DFT results

We ran r²SCAN+D3(BJ)-ATM on In at the Si position in Ge₅Si in No. 157 (1 out of 6) (remark: doubtful) and found that its substitution energy is 0.6 eV.
We ran DFT-PBEsol on Hf at the Y position in SrY₂Sn₉ in No. 123 (1 out of 4) and found that its substitution energy is 1.9 eV.
We ran MACE-MPA-0 (machine-learned potential) on Pb substituting for As in Pt5NiAs in Pmmm (1 in 4) and found that its substitution energy is 1.4 eV.
We ran DFT (LDA) on Mo at the Zr position in ZrSe₃ in No. 11 (1 out of 12) (remark: doubtful: it includes the strain energy of another functional's geometry) and found that its substitution energy is 3.1 eV.
We ran DFT-HSE06 on Mo at the Si position in Hf₃Si₂ in No. 127 (1 out of 12) and found that its substitution energy is 3.6 eV.
We ran DFT-r2SCAN on Na at the Ru position in Ru₂B₃ in No. 194 (1 out of 16) and found that its substitution energy is 5.0 eV.
When Sr at the K position in KLaTa₂O₆ in No. 225 (1 out of 4) is calculated with PET-OMat-S (machine-learned potential), the substitution energy is -0.6 eV.
When Mo at the Ta position (site 1 of 3) in TiTa₃Nb₂C₃ in No. 156 (1 out of 12) is calculated with DFT-r2SCAN, the substitution energy is 0.7 eV.
We ran DFT-HSE06 on S at the O position (site 2 of 4) in SrBi₂O₄ in No. 12 (1 out of 16) (remark: doubtful: it includes the strain energy of another functional's geometry) and found that its substitution energy is 1.4 eV.
When P at the O position (site 2 of 2) in m-LaNbO₄ (1 out of 16) is calculated with DFT-r2SCAN (remark: doubtful: it includes the strain energy of another functional's geometry), the substitution energy is 7.1 eV.
When Ce at the Zr position in monoclinic ZrO₂ in No. 14 (1 out of 8) is calculated with MACE-MPA-0+D3(BJ) (machine-learned potential), the substitution energy is 0.2 eV.
When Pt at the Pd position in Ca₆Pd₂Ge in No. 157 (1 out of 6) is calculated with MACE-MPA-0 (machine-learned potential), the substitution energy is -0.7 eV.
We ran TM on Bi substituting for Te in WMoSe3Te in P-3m1 (1 in 8) (remark: doubtful: it includes the strain energy of another functional's geometry) and found that its substitution energy is 1.5 eV.
We ran DFT-r2SCAN on Cu at the Pd position (site 1 of 4) in Pt₃Pd₇ in No. 2 (1 out of 21) and found that its substitution energy is -0.3 eV.
When Tl at the In position (site 2 of 2) in Zr₃In in No. 194 (1 out of 8) is calculated with SOGGA11 (remark: doubtful: it includes the strain energy of another functional's geometry), the substitution energy is 0.2 eV.
When Se substituting for Cd in rock-salt CdS in Fm-3m (1 in 27) is calculated with DFT-PBEsol, the substitution energy is 1.9 eV.